Simulation summary

Q: What does r2SCAN give for a Zn atom (bonded to 4 O; 2.94 Å from the defect) at an O vacancy holding two H (charge +2; as one H on metal and a hydroxyl; the missing O was bonded to 1 Ga and 3 Zn; nearest metals Zn at 1.7 Å, Zn at 2.0 Å, Zn at 2.9 Å, Ga at 3.0 Å and Zn at 3.1 Å) in non-crystalline Ga-Zn oxide of metal composition Ga:Zn = 1:2 (remark: such values missed their lab check; a learned potential made the glass; includes a lasting rearrangement of the glass)?
A: The ⁶⁷Zn quadrupolar coupling constant C_Q is 20.1 MHz and the quadrupolar asymmetry is 0.57.